r2SCAN predicts that dissolved Al in Ni₃Si (trinickel silicide) (No. 221) (rich limits set by the pure elements or spontaneous vacancies, ignoring other compounds) (remark: this method missed its lab check; this route is in doubt) has an equilibrium activation energy Q for diffusion via Ni vacancies in the Ni-rich limit, measured from its lowest-energy site of 3.78 eV and an equilibrium activation energy for diffusion by the Ni vacancy mechanism, relative to its most stable site (Si-rich limit) of 2.00 eV.